Simulation summary

[GGA-PBEsol] AlAs₇Ga₅In [R3m], V_Ga[0] (site 2 of 5), simulation box of 42 atoms: largest local magnetic moment (spin contribution) = 0.112 μB
[BEEF-vdW] Fe3IrAl4 [P4/mmm]: magnetization M = 0.21 μ_B/atom
[BEEF-vdW] Ba₂Cu₃O₅ [Immm]: theoretical band gap = 0.00 eV
[WC] Ba₂Mg₃Pt₂(110) [C2/m], slab thickness = 12.0 Å: work function = 2.40 eV
[GGA-PBEsol] Fe₃GaTa₂ [P6₃/mmc]: S-wave velocity of the polycrystalline material = 3.012 km s⁻¹, Debye characteristic temperature from elastic data = 424.1 K
[SCAN+rVV10] Hf₃MnSc₃SeTe [P6̄] (remark: doubtful: it includes the strain energy of another functional's geometry): E_form = -0.66 eV per atom
[MACE-MPA-0 (machine-learned potential)] Hf₂N₄TiZr [P3m1], S_N (next to 6 Hf), 1 out of 16: substitution energy E_sub = 2.40 eV
[GGA-PBEsol] ordered Si₀.₅Ge₀.₃₇₅Sn₀.₁₂₅ [Cmm2], Co_Si (next to 1 Ge, 2 Si and 1 Sn), 1 out of 16 (remark: doubtful): substitution energy E_sub = 1.25 eV
[MACE-MPA-0 (machine-learned potential)] GdGeNi₄ [Cmmm]: bulk modulus B0 = 150 GPa
[vdW-DF3-opt1] MoCu3Se4 [P-43m], neutral Cu-on-Se antisite, 32-atom cell: density of states N(E) averaged over approximately EF ± 0.4 eV = 0.627 states/eV per atom
[r2SCAN+rVV10] GeSbTe3 [R3m], sheet, 2 layers: average nearest-neighbour interatomic distance = 2.918 angstrom, out-of-plane distance between the outermost atoms = 17.84 angstrom, mean interlayer distance = 10.53 angstrom
[r²SCAN] ClMnS₂Sb(010) [Pnma], slab thickness = 7.5 Å (remark: not the ground state): magnetization M = 1.00 μ_B/atom
[HSE] GaGe₃Te₄Y₈ [R3̄m], Si_Ge, 1 out of 6: substitution energy E_sub = 0.40 eV
[MS1] A15 IrV₃, Pt_Ir, Pt doping level: 25%: density of states N(E) averaged over approximately EF ± 0.4 eV = 0.808 states/eV per atom
[GAM] CrPd₃Ti₄(110) [P4/mmm], slab thickness = 10.3 Å: magnetization M = 0.26 μ_B/atom
[r2SCAN+rVV10] Mo4S4Se3Te [Cm], neutral Te-on-Mo antisite (site 1 of 4), 24-atom cell, from the pure elements (remark: doubtful: it includes the strain energy of another functional's geometry): defect formation energy = 6.03 eV